When the reaction [C6H4N3]H* + HfCl4 → [C6H4N3]HfCl3* + HCl at a full inhibitor layer of benzotriazole (bound by benzotriazole → C6H5N3*; 2.0 per nm²) on bare W(110) (1.48 nm² cell, gas at 10 Pa) is calculated with transition-state theory on rev-vdW-DF2//r2SCAN+rVV10 (remark: not checked against measurements; an unconfirmed saddle; with estimated vibrations), the log k (base 10, k in s⁻¹) for the surface reaction from the adsorbed state at 250 °C is -0.5.
We ran transition-state theory on HSE06-D3(BJ)//r2SCAN+rVV10 on the reaction O-[C3H9Si]* + Mo(NtBu)2(NMe2)2 → O-Mo(NtBu)2(NMe2)* + [C3H9Si]NMe2 (Mo(NtBu)2(NMe2)2 = bis(tert-butylimido)bis(dimethylamido)molybdenum) at a full inhibitor layer of (dimethylamino)trimethylsilane (bound by SiMe3(NMe2) + H* → SiC3H9* + C2H7N; 2.8 per nm²), less one molecule per cell, on amorphous SiO$_{2}$ with 4.1 OH/nm² (1.45 nm² supercell, gas pressure 10 Pa) (remark: not checked against measurements; an unconfirmed saddle; one patch of a glass that a learned potential made; the slab has a lower form; with estimated vibrations) and found that its log k (base 10, k in s⁻¹) for the surface reaction from the adsorbed state at 250 °C is -11.5.
When the reaction O-H* + SiHCl3 → O-SiCl3* + H2 on amorphous Al2O3 with 7.2 OH per nm² (1.11 nm² cell, gas at 10 Pa) is calculated with transition-state theory on ωB97M-V//r2SCAN+rVV10 (remark: r2SCAN+rVV10 missed its lab check on sticking probabilities; a higher saddle may lie on the way; includes a surface proton's move; one patch of a glass that a learned potential made; other bonds change too; the slab has a lower form; with estimated vibrations), the log k (base 10, k in s⁻¹) for the surface reaction from the adsorbed state at 250 °C is 5.5.
When the reaction [C5H9O2]* + Ru(EtCp)2 → EtCp* + [C5H9O2]Ru(EtCp)* (Ru(EtCp)2 = bis(ethylcyclopentadienyl)ruthenium) at a full inhibitor layer of pivalic acid (bound by tBuCOOH → C5H9O2* + ½ H2; 3.9 per nm²) on clean TiN(100) (1.78 nm² supercell, gas pressure 10 Pa) is calculated with transition-state theory on optB88-vdW//r2SCAN+rVV10 (remark: not checked against measurements; from a constrained structure, not a true saddle; its electronic state is in doubt; the reference layer relaxed to a lower form; with estimated vibrations), the log k (base 10, k in s⁻¹) for the surface reaction from the adsorbed state at 250 °C is -84.4.
We ran transition-state theory on rev-vdW-DF2//r2SCAN+rVV10 on the reaction Hf(NMe2)4 → Hf(NMe2)3* + NMe2* (Hf(NMe2)4 = tetrakis(dimethylamido)hafnium) on clean CoSi$_{2}$(111) whose top three atomic planes are Si, Co and Si, in that order (1.10 nm² supercell, gas pressure 10 Pa) (remark: this method missed its lab check on sticking probabilities; crowded by its periodic images) and found that its log k (base 10, k in s⁻¹) for the surface reaction from the adsorbed state at 250 °C is 8.0.
When the reaction MoO2Cl2 → MoO2Cl* + Cl* at a full inhibitor layer of butylphosphonic acid (bound by BuPO3H2 + OH* → PC4H10O3* + H2O; 3.3 per nm²), less one molecule per cell, on amorphous HfO$_{2}$ with 6.7 OH/nm² (1.19 nm² supercell, gas pressure 10 Pa) is calculated with transition-state theory on rev-vdW-DF2//r2SCAN+rVV10 (remark: not checked against measurements; one patch of a glass that a learned potential made; with estimated vibrations), the log k (base 10, k in s⁻¹) for the surface reaction from the adsorbed state at 400 °C is 10.5.
We ran transition-state theory on optB88-vdW//r2SCAN+rVV10 on the reaction [C6H5N]H* + HfCl4 → [C6H5N]HfCl3* + HCl at a full inhibitor layer of aniline (bound by aniline + OH* → C6H6N* + H2O; 2.3 per nm²), less one molecule per cell, on hydroxylated monoclinic ZrO$_{2}$($\bar{1}$11) with 4.5 bridging OH nm⁻² (1.33 nm² supercell, gas pressure 10 Pa) (remark: not checked against measurements; a higher saddle may lie on the way; from a constrained structure, not a true saddle; with estimated vibrations) and found that its log k (base 10, k in s⁻¹) for the surface reaction from the adsorbed state at 250 °C is -1.5.
When the reaction [C2H5O]* + Ru(tmm)(CO)3 → [C2H5O]Ru(tmm)(CO)2* + CO (Ru(tmm)(CO)3 = tricarbonyl(trimethylenemethane)ruthenium) at a full inhibitor layer of ethanol (bound by EtOH → C2H5O* + ½ H2; 4.2 per nm²), less one molecule per cell, on clean (111) surface of platinum (1.67 nm² supercell, gas pressure 10 Pa) is calculated with transition-state theory on optB88-vdW//r2SCAN+rVV10 (remark: not checked against measurements; with estimated vibrations), the log k (base 10, k in s⁻¹) for the surface reaction from the adsorbed state at 250 °C is -4.6.
We ran transition-state theory on optB88-vdW//r2SCAN+rVV10 on the reaction [C6H5N]H* + Hf(NMe2)4 → [C6H5N]Hf(NMe2)3* + HNMe2 (Hf(NMe2)4 = tetrakis(dimethylamido)hafnium) at a full inhibitor layer of aniline (bound by aniline + OH* → C6H6N* + H2O; 2.7 per nm²), less one molecule per cell, on amorphous TiO$_{2}$ with 4.1 OH/nm² (1.46 nm² supercell, gas pressure 10 Pa) (remark: not checked against measurements; one patch of a glass that a learned potential made; with estimated vibrations) and found that its log k (base 10, k in s⁻¹) for the surface reaction from the adsorbed state at 250 °C is -1.9.
We ran transition-state theory on ωB97M-V//r2SCAN+rVV10 on the reaction [C2F3O2]* + HfCl4 → Cl* + [C2F3O2]HfCl3 at a full inhibitor layer of CF3COOH (bound by CF3COOH + NH2* → C2O2F3* + NH3; 3.4 per nm²), less one molecule per cell, on a-Si$_{3}$N$_{4}$ surface bearing 4.3 NH$_{2}$ groups and 4.3 NH groups per nm² (1.16 nm² supercell, gas pressure 10 Pa) (remark: not checked against measurements; its edge-sharing tetrahedra may be unusually reactive; one patch of a glass that a learned potential made; the slab has a lower form; with estimated vibrations) and found that its log k (base 10, k in s⁻¹) for the surface reaction from the adsorbed state at 250 °C is -6.7.
We ran transition-state theory on HSE06-D3(BJ)//r2SCAN+rVV10 on the reaction OH* + aniline → NHPh* + H2O on amorphous Si$_{2}$N$_{2}$O surface terminated with 1.7 NH$_{2}$, 3.4 OH and 3.4 NH groups per nm² (1.18 nm² supercell, gas pressure 10 Pa) (remark: r2SCAN+rVV10 missed its lab check on sticking probabilities; its edge-sharing tetrahedra may be unusually reactive; one patch of a glass that a learned potential made; the slab has a lower form; with estimated vibrations) and found that its log k (base 10, k in s⁻¹) for the surface reaction from the adsorbed state at 250 °C is -4.0.
When the reaction O-[C3H9Si]* + MoCl5 → O-MoCl4* + [C3H9Si]Cl at a full inhibitor layer of (dimethylamino)trimethylsilane (bound by SiMe3(NMe2) + H* → SiC3H9* + C2H7N; 2.7 per nm²) on amorphous WO$_{3}$ with 4.1 OH/nm² (model of the native oxide on W) (1.46 nm² supercell, gas pressure 10 Pa) is calculated with transition-state theory on HSE06-D3(BJ)//r2SCAN+rVV10 (remark: not checked against measurements; a surface atom is drawn up, over an unknown barrier; an unconfirmed saddle; one patch of a glass that a learned potential made; with estimated vibrations), the log k (base 10, k in s⁻¹) for the surface reaction from the adsorbed state at 400 °C is -5.1.
We ran transition-state theory on ωB97M-V//r2SCAN+rVV10 on the reaction [C2H3O2]* + HfCl4 → Cl* + [C2H3O2]HfCl3* at a full inhibitor layer of acetic acid (bound by AcOH + OH* → C2H3O2* + H2O; 3.9 per nm²), less one molecule per cell, on amorphous Ta$_{2}$O$_{5}$ with 4.7 OH/nm² (1.27 nm² supercell, gas pressure 10 Pa) (remark: not checked against measurements; from a constrained structure, not a true saddle; one patch of a glass that a learned potential made; the slab has a lower form; with estimated vibrations) and found that its log k (base 10, k in s⁻¹) for the surface reaction from the adsorbed state at 250 °C is 10.5.
We ran transition-state theory on optB88-vdW//r2SCAN+rVV10 on the reaction [C6H17N2Si]* + Ru(EtCp)2 → EtCp* + [C6H17N2Si]Ru(EtCp)* (Ru(EtCp)2 = bis(ethylcyclopentadienyl)ruthenium) at a full inhibitor layer of bis(dimethylamino)dimethylsilane (bound by SiMe2(NMe2)2 → SiC6H17N2* + ½ H2; 1.9 per nm²) on clean (0001) surface of ruthenium (1.57 nm² supercell, gas pressure 10 Pa) (remark: not checked against measurements; a structure isn't fully relaxed; from a constrained structure, not a true saddle; with estimated vibrations) and found that its log k (base 10, k in s⁻¹) for the surface reaction from the adsorbed state at 250 °C is -30.2.
We ran transition-state theory on HSE06-D3(BJ)//r2SCAN+rVV10 on the reaction O-H* + Hf(NMe2)4 → O-Hf(NMe2)3* + HNMe2 (Hf(NMe2)4 = tetrakis(dimethylamido)hafnium) at a full inhibitor layer of butylphosphonic acid (bound by BuPO3H2 + OH* → PC4H10O3* + H2O; 5.6 per nm²), less one molecule per cell, on Cu$_{2}$O(100) with 5.6 bridging OH per 100 Å² (model for the native oxide on copper) (1.43 nm² supercell, gas pressure 10 Pa) (remark: not checked against measurements; a surface atom is drawn up, over an unknown barrier; from a constrained structure, not a true saddle; the reference layer relaxed to a lower form; with estimated vibrations) and found that its log k (base 10, k in s⁻¹) for the surface reaction from the adsorbed state at 250 °C is -62.3.
When the reaction HexSH → SH* + C6H13* (HexSH = hexanethiol) on bare Cu(111) (0.88 nm² cell, gas at 10 Pa) is calculated with transition-state theory on optB88-vdW//r2SCAN+rVV10 (remark: r2SCAN+rVV10 missed its lab check on sticking probabilities; crowded by its periodic images; with estimated vibrations), the log k (base 10, k in s⁻¹) for the surface reaction from the adsorbed state at 250 °C is 3.8.
We ran transition-state theory on rev-vdW-DF2//r2SCAN+rVV10 on the reaction MoO2Cl* + H2 → MoHOCl(OH)* on amorphous MoO3 with 4.1 OH per nm² (a model of molybdenum's native oxide), carrying the product of O-H* + MoO2Cl2 → O-MoO2Cl* + HCl (1.46 nm² cell, gas at 10 Pa) (remark: not checked against measurements; one patch of a glass that a learned potential made; the precursor's own reaction is doubtful) and found that its log k (base 10, k in s⁻¹) for the surface reaction from the adsorbed state at 250 °C is -4.9.
We ran transition-state theory on optB88-vdW//r2SCAN+rVV10 on the reaction [C4H9S]* + Ru(EtCp)2 → EtCp* + [C4H9S]Ru(EtCp) (Ru(EtCp)2 = bis(ethylcyclopentadienyl)ruthenium) at a full inhibitor layer of butanethiol (bound by BuSH → C4H9S* + ½ H2; 6.1 per nm²) on clean (0001) surface of cobalt (1.47 nm² supercell, gas pressure 10 Pa) (remark: not checked against measurements; a structure isn't fully relaxed; a surface atom is drawn up, over an unknown barrier; an inhibitor lifts off the surface, over an unknown barrier; from a constrained structure, not a true saddle; with estimated vibrations) and found that its log k (base 10, k in s⁻¹) for the surface reaction from the adsorbed state at 250 °C is -52.0.
We ran transition-state theory on optB88-vdW//r2SCAN+rVV10 on the reaction [C2H5O]* + Hf(NMe2)4 → NMe2* + [C2H5O]Hf(NMe2)3 (Hf(NMe2)4 = tetrakis(dimethylamido)hafnium) at a full inhibitor layer of ethanol (bound by EtOH → C2H5O* + ½ H2; 5.9 per nm²) on clean (110) surface of molybdenum (1.54 nm² supercell, gas pressure 10 Pa) (remark: not checked against measurements; an unconfirmed saddle; with estimated vibrations) and found that its log k (base 10, k in s⁻¹) for the surface reaction from the adsorbed state at 250 °C is -14.3.